Calculated properties

[r2SCAN-D4/SMD//B3LYP-D4] Ge–Si bond cleavage in GeH2(SiH3)-SiH3 (a cluster model of SiGe) by HF2⁻ in aqueous solution, 2 further explicit waters, etchant at 1 mol/L, direct path with no adduct (remark: this method missed its lab check; the change with temperature is unreliable; ωB97M-V's barriers for Ge and SiGe are far above those from measured etch rates): decadic logarithm of the Eyring–Polanyi rate per bond in s⁻¹ at 80 °C with etchant at 1 mol dm⁻³ = -11.1
[ωB97M-V/C-PCM//B3LYP-D4] the aqueous cleavage of the Ge-H bond of Ge(GeH3)3-H (a cluster model of germanium) by acid hydrolysis with H3O⁺, 3 further explicit waters, etchant at 1 mol/L, direct path with no adduct (remark: this method missed its lab check; the change with temperature is unreliable; ωB97M-V's barriers for Ge and SiGe are far above those from measured etch rates): decadic logarithm of the Eyring–Polanyi rate per bond in s⁻¹ at 80 °C with etchant at 1 mol dm⁻³ = -11.7, decadic logarithm of the Eyring–Polanyi rate per bond in s⁻¹ at 160 °C with etchant at 1 mol dm⁻³ = -8.8
[ωB97M-V/C-PCM//B3LYP-D4] Si–Si bond scission in SiH3-SiH3 (Si cluster model) by aqueous OH⁻, 1 further explicit water, etchant at 1 mol/L, associative path (remark: this method missed its lab check; the change with temperature is unreliable; with so few waters the barrier may be far off): decadic logarithm of the Eyring–Polanyi rate per bond in s⁻¹ at 80 °C with etchant at 1 mol dm⁻³ = 7.5
[LC-ωPBE-D3(BJ)/SMD//B3LYP-D4] Ge-O bond breaking by HCl(aq) in GeO2 modeled as a Ge(OGeH3)2(OH)-OGeH3 cluster, 3 further explicit waters, etchant at 1 mol/L, its parts already together, associative path (remark: this method missed its lab check; the change with temperature is unreliable): log10 of the Eyring rate constant per bond (s⁻¹) at 80 °C and 1 M preassociated etchant = 7.1